First-principles data

Crystal & System & Method & Remark & Energy of adsorption before reaction (negative = favourable) [eV] & E_rxn (non-interacting products minus non-interacting reactants) [eV] & Overall reaction energy at the best site identified (reactants and products both separated) [eV] & Energy of the adsorbed products relative to the separated reactants [eV] & Desorption energy of the gas-phase product [eV] \\
\hline
α-cristobalite SiO2(101) at 4.9 OCH3/nm² & etch step (*O)3Si(OCH3) + H2O(g) → (*O)3Si(OH) + CH3OH(g) (H2O replacing OCH3), 1.63 nm² cell & RPBE//r2SCAN+rVV10 & not checked against measurements & -0.03 & 0.04 & -0.14 & 0.10 & -0.06 \\